Calculated properties

crystal  system  method  remark  energy relative to N on the surface [eV]
subsurface interstitial N under the Si-terminated C49-TiSi2(021) surface  axes a < c < b, the most weakly bound atom of an adsorbed layer of 4.9 N atoms/nm² (4 per cell), with the others left on the surface, most stable site 2.37 to 4.73 Å deep  RPBE on rescaled rev-vdW-DF2 geometries  the same calculation in rev-vdW-DF2 missed its lab check on pure metals; the real surface would probably be partly covered by its own adatoms  2.01
subsurface interstitial N under the Si-terminated NiSi2(111) surface  the most weakly bound atom of an adsorbed layer of 5.9 N atoms/nm² (3 per cell), with the others left on the surface, most stable site 2.58 to 5.16 Å deep  rev-vdW-DF2  this method missed its lab check on pure metals; the layer reconstructs the surface, and other reconstructions may be lower; a whole plane shifted sideways, so it may depend on the slab's size  1.22